Calculated properties

β-trisilicon tetranitride (P6₃/m), B replacing Si neighboring C replacing N, charge +1, spin 1/2, on the N site with 3 Si at a mean 1.73 Å, about C1 symmetry, nucleus: Si with 3 N at 1.71 to 1.73 Å and 1 C at 1.88 Å, 1.88 Å from the atom with the most spin
functional: HSE06
spin-up minus spin-down electron count in the atom's Voronoi cell: 0.005 electrons
s-orbital spin population in the atom's PAW sphere: -0.003 electrons
PAW-sphere p spin population of the atom: -0.005 electrons
d-orbital spin population in the atom's PAW sphere: 0.005 electrons

c-elemental silicon, substitutional In dopant neighboring interstitial Si, charge 0, spin 1/2, about Cs symmetry, nucleus: Si with 4 Si at 2.35 to 2.40 Å, 2.73 Å from the atom with the most spin
functional: DD-PBE0 on HSE06 geometries
remark: probably depends on the cell's size
spin-up minus spin-down electron count in the atom's Voronoi cell: 0.030 electrons

zincite (zinc monoxide), N replacing O neighboring interstitial Zn, charge +2, spin 1/2, about C1 symmetry, nucleus: Zn with 3 O at 1.85 to 2.20 Å, 1 N at 1.97 Å and 2 Zn at 2.48 to 2.67 Å, 1.97 Å from the atom with the most spin
functional: r2SCAN on HSE06 geometries
spin-up minus spin-down electron count in the atom's Voronoi cell: 0.010 electrons

diamond-cubic Ge (Fd-3m), N on Ge's site, at the measured lattice, charge 0, spin 1/2, about C3v symmetry, nucleus: Ge with 1 N at 2.10 Å and 3 Ge at 2.50 Å, 3.44 Å from the atom with the most spin
functional: r2SCAN on HSE06 geometries
remark: probably depends on the cell's size; sensitive to the k-mesh
spin-up minus spin-down electron count in the atom's Voronoi cell: 0.052 electrons

4H-carborundum, P replacing Si neighboring a Si vacancy, 4H polytype, charge 0, spin 3/2, on the hexagonal site of Si and the quasi-cubic site of Si, about Cs symmetry, nucleus: P with 4 C at 1.75 to 1.84 Å, part of the defect, 4.91 Å from the atom with the most spin
functional: r2SCAN on HSE06 geometries
spin-up minus spin-down electron count in the atom's Voronoi cell: 0.008 electrons

A-type lanthanum sesquioxide, O vacancy neighboring H in an interstitial position, charge -2, spin 3/2, on the O site with 4 La at a mean 2.39 Å, about C3v symmetry, nucleus: La with 1 H at 2.33 Å and 6 O at 2.37 to 2.90 Å, 3.78 Å from the atom with the most spin, mean of 3 alike
functional: PBEsol on HSE06 geometries
remark: the ground state is unsure
spin-up minus spin-down electron count in the atom's Voronoi cell: 0.302 electrons

sinoite (disilicon dinitride oxide), Cu replacing Si, charge -1, spin 1, about C1 symmetry, nucleus: Si with 1 O at 1.64 Å and 3 N at 1.69 to 1.74 Å, 3.08 Å from the atom with the most spin
functional: PBEsol on HSE06 geometries
spin-up minus spin-down electron count in the atom's Voronoi cell: 0.010 electrons

zinc-blende GaAs (F-43m), vacancy of As, charge 0, spin 1/2, about Cs symmetry, nucleus: As with 4 Ga at 2.44 to 2.48 Å, 2.48 Å from the atom with the most spin, mean of 2 alike
functional: HSE06
remark: this charge is never the stable one
spin-up minus spin-down electron count in the atom's Voronoi cell: 0.060 electrons
s-orbital spin population in the atom's PAW sphere: 0.006 electrons
PAW-sphere p spin population of the atom: 0.024 electrons
d-orbital spin population in the atom's PAW sphere: 0.002 electrons

rutile tin(IV) oxide (P4₂/mnm), Al replacing Sn, charge 0, spin 1/2, about C2v symmetry, nucleus: Sn with 6 O at 2.07 to 2.10 Å, 3.67 Å from the atom with the most spin, mean of 2 alike
functional: r2SCAN on HSE06 geometries
spin-up minus spin-down electron count in the atom's Voronoi cell: -0.002 electrons

low quartz (silicon(IV) oxide), Ge replacing Si neighboring interstitial O, charge +1, spin 1/2, about C1 symmetry, nucleus: Si with 4 O at 1.60 to 1.63 Å, 4.71 Å from the atom with the most spin
functional: HSE06
spin-up minus spin-down electron count in the atom's Voronoi cell: 0.001 electrons

wurtzite GaN (P63mc), Cu on Ga's site, charge 0, spin 1, about Cs symmetry, nucleus: Ga with 4 N at 1.94 to 1.96 Å, 3.23 Å from the atom with the most spin
functional: DD-PBE0 on HSE06 geometries
spin-up minus spin-down electron count in the atom's Voronoi cell: 0.002 electrons

zinc-blende GaP (F-43m), vacancy of Ga, charge -2, spin 1/2, about C3v symmetry, nucleus: Ga with 4 P at 2.32 to 2.39 Å, 4.48 Å from the atom with the most spin, mean of 6 alike
functional: r2SCAN on HSE06 geometries
spin-up minus spin-down electron count in the atom's Voronoi cell: -0.001 electrons

hafnon (hafnium(IV) silicate), O vacancy neighboring H in an interstitial position, charge -2, spin 1/2, about C1 symmetry, nucleus: Si with 4 O at 1.58 to 1.64 Å, 3.23 Å from the atom with the most spin
functional: DD-PBE0 on HSE06 geometries
spin-up minus spin-down electron count in the atom's Voronoi cell: 0.005 electrons

zinc-blende SiGe, C in an interstitial position, an ordered alloy, charge +1, spin 1/2, about C2v symmetry, nucleus: Ge with 1 C at 1.88 Å and 2 Si at 2.33 Å, 1.88 Å from the atom with the most spin
functional: PBEsol on HSE06 geometries
remark: sensitive to the k-mesh
spin-up minus spin-down electron count in the atom's Voronoi cell: 0.004 electrons

HfZrO₄ (hafnium zirconate) (Pc), interstitial O, polar orthorhombic phase, Hf and Zr in alternate (001) planes, charge -1, spin 1/2, about C1 symmetry, nucleus: Hf with 8 O at 2.05 to 2.33 Å, 4.32 Å from the atom with the most spin
functional: PBEsol on HSE06 geometries
remark: this charge is never the stable one
spin-up minus spin-down electron count in the atom's Voronoi cell: 0.021 electrons

monoclinic HfO2 (P21/c), Cr on Hf's site, charge 0, spin 1, about C1 symmetry, nucleus: Cr with 6 O at 1.80 to 2.28 Å, part of the defect and with the most spin
functional: HSE06
spin-up minus spin-down electron count in the atom's Voronoi cell: 2.072 electrons
s-orbital spin population in the atom's PAW sphere: 0.019 electrons
PAW-sphere p spin population of the atom: 0.018 electrons
d-orbital spin population in the atom's PAW sphere: 2.043 electrons